DFT results

| crystal | symmetry | theory | result |
|---|---|---|---|
| MgCsRbBr₃Cl | Imm2, orthorhombic | DFT (r2SCAN) | avg. NN distance (Br) 2.687 angstrom |
| HfK₂F₄BrCl | Cm, monoclinic | DFT (r2SCAN) | avg. NN distance (Br) 2.685 angstrom |
| Cs₂SeF₂BrCl₃ | Fmm2, orthorhombic | DFT (r2SCAN) | avg. NN distance (Br) 2.599 angstrom |
| ordered AlTeBr₀.₂₅Cl₀.₂₅I₀.₅ | P1, triclinic | rVV10 | avg. NN distance (Br) 2.302 angstrom |
| Rb2NbSeBr3Cl2 | Fmm2 | DFT (r2SCAN) | avg. NN distance (Br) 2.663 angstrom |
| Au4Se4Br3Cl | P1 | r²SCAN+D3(BJ) | avg. NN distance (Br) 2.451 angstrom |
| Sc₃Br₂ClI₆ | Cm, monoclinic | r²SCAN+D3(BJ) | avg. NN distance (Br) 2.419 angstrom; avg. NN distance (Cl) 2.270 angstrom |
| BeRbBr₂Cl | Cmc2₁, orthorhombic | DFT (r2SCAN) | avg. NN distance (Br) 2.159 angstrom |
| VCsOBr₄ | C2, monoclinic | DFT (r2SCAN) | avg. NN distance (Br) 2.437 angstrom |
| GaRbBrCl₂ | P1, triclinic | DFT (r2SCAN) | avg. NN distance (Br) 2.390 angstrom |
| ordered CsSnBr₀.₂₅Cl₂.₇₅ | Pm, monoclinic | DFT (r2SCAN) | avg. NN distance (Br) 3.017 angstrom; avg. NN distance (Cl) 2.735 angstrom |
| Ag2Au2Br3Cl5 | P1 | r²SCAN+D3(BJ) | avg. NN distance (Br) 2.450 angstrom |
| CaK₂I₃Br | Cm, monoclinic | DFT (r2SCAN) | avg. NN distance (Br) 2.938 angstrom; avg. NN distance (I) 3.121 angstrom |
| ordered SeIBr₀.₇₅Cl₀.₂₅ | P1, triclinic | r²SCAN+D3(BJ) | avg. NN distance (Br) 2.536 angstrom |
| IBrCl₂ | Cm, monoclinic | rVV10 | avg. NN distance (Br) 2.436 angstrom |
| AuTlI3Br | Cc | r²SCAN+rVV10 | avg. NN distance (Br) 2.492 angstrom; avg. NN distance (I) 2.643 angstrom |
| AgYNa₂I₂Br₄ | P1, triclinic | DFT (PBEsol) | avg. NN distance (Br) 2.717 angstrom |